formula	space group	system	theory	remark	result
Ti3TeO8	P1	holes	HSE06 + SOC	The holes are so heavy that they may hop rather than move in bands, which the calculation assumes	Seebeck coefficient at 900 K (doping 1e+18 per cm³) 781 μV/K; Seebeck coefficient at 900 K (doping 1e+19 per cm³) 583 μV/K; Seebeck coefficient at 900 K (doping 1e+20 per cm³) 384 μV/K; Seebeck coefficient at 900 K (doping 1e+21 per cm³) 178 μV/K
lutetium pyrosilicate	P4₃2₁2	CB electrons	HSE06 + SOC	-	Seebeck coefficient at 900 K (doping 1e+18 per cm³) -535 μV/K; Seebeck coefficient at 900 K (doping 1e+19 per cm³) -338 μV/K; Seebeck coefficient at 900 K (doping 1e+20 per cm³) -156 μV/K
BaSiAs₂O₈	C2/m	CB electrons	HSE06 + SOC	-	Seebeck coefficient at 900 K (doping 1e+18 per cm³) -540 μV/K; Seebeck coefficient at 900 K (doping 1e+19 per cm³) -343 μV/K; Seebeck coefficient at 900 K (doping 1e+20 per cm³) -161 μV/K
lithium yttrium tungstate	P2/c	p-type carriers	r²SCAN + SOC	-	Seebeck coefficient at 900 K (doping 1e+18 per cm³) 819 μV/K; Seebeck coefficient at 900 K (doping 1e+19 per cm³) 621 μV/K; Seebeck coefficient at 900 K (doping 1e+20 per cm³) 423 μV/K; Seebeck coefficient at 900 K (doping 1e+21 per cm³) 230 μV/K
Li₂KBO₃	Pnma	CB electrons	r²SCAN + SOC	-	Seebeck coefficient at 900 K (doping 1e+18 per cm³) -567 μV/K; Seebeck coefficient at 900 K (doping 1e+19 per cm³) -369 μV/K; Seebeck coefficient at 900 K (doping 1e+20 per cm³) -183 μV/K
Ti₂SnO₆ (titanium tin oxide)	P3̄1m	CB electrons	r²SCAN + SOC	-	Seebeck coefficient at 900 K (doping 1e+18 per cm³) -691 μV/K; Seebeck coefficient at 900 K (doping 1e+19 per cm³) -493 μV/K; Seebeck coefficient at 900 K (doping 1e+20 per cm³) -299 μV/K; Seebeck coefficient at 900 K (doping 1e+21 per cm³) -132 μV/K
zinc silicate	I4̄2m	CB electrons	r²SCAN + SOC	-	Seebeck coefficient at 900 K (doping 1e+18 per cm³) -510 μV/K; Seebeck coefficient at 900 K (doping 1e+19 per cm³) -314 μV/K; Seebeck coefficient at 900 K (doping 1e+20 per cm³) -137 μV/K
InAlS2	C2/c	electrons	r²SCAN + SOC	The undoped crystal's own electrons and holes change the coefficient by 10 μV/K or more up to 10¹⁸ per cm³ at 900 K, and the second set's often at heavier doping and lower temperature too. Those values hang on the gap, and on giving electrons and holes the same relaxation time. r2SCAN usually makes a gap too narrow. HSE06 gives these bands a gap of 0.92 eV	Seebeck coefficient at 900 K (doping 1e+18 per cm³) -253 μV/K; Seebeck coefficient at 900 K (doping 1e+19 per cm³) -284 μV/K; Seebeck coefficient at 900 K (doping 1e+20 per cm³) -128 μV/K
SrH2	P63/mmc	electrons	HSE06 + SOC	-	Seebeck coefficient at 900 K (doping 1e+18 per cm³) -646 μV/K; Seebeck coefficient at 900 K (doping 1e+19 per cm³) -448 μV/K; Seebeck coefficient at 900 K (doping 1e+20 per cm³) -255 μV/K; Seebeck coefficient at 900 K (doping 1e+21 per cm³) -94 μV/K
tetragonal strontium tungstate	-	p-type carriers	r²SCAN + SOC	-	Seebeck coefficient at 900 K (doping 1e+18 per cm³) 856 μV/K; Seebeck coefficient at 900 K (doping 1e+19 per cm³) 658 μV/K; Seebeck coefficient at 900 K (doping 1e+20 per cm³) 460 μV/K; Seebeck coefficient at 900 K (doping 1e+21 per cm³) 264 μV/K
Rb₂SiS₃	C2/m	CB electrons	HSE06 + SOC	-	Seebeck coefficient at 900 K (doping 1e+18 per cm³) -645 μV/K; Seebeck coefficient at 900 K (doping 1e+19 per cm³) -447 μV/K; Seebeck coefficient at 900 K (doping 1e+20 per cm³) -252 μV/K; Seebeck coefficient at 900 K (doping 1e+21 per cm³) -81 μV/K
YSi3N5	P212121	electrons	HSE06 + SOC	-	Seebeck coefficient at 900 K (doping 1e+18 per cm³) -807 μV/K; Seebeck coefficient at 900 K (doping 1e+19 per cm³) -608 μV/K; Seebeck coefficient at 900 K (doping 1e+20 per cm³) -410 μV/K; Seebeck coefficient at 900 K (doping 1e+21 per cm³) -213 μV/K